Simulation summary

Within r2SCAN, Zr2TiRh2In3 in Amm2, orthorhombic is found to have a width of the hyperbolic frequency range of 0.00 eV and an average interband dielectric loss factor ε″ over the 800–2500 nm band of 44.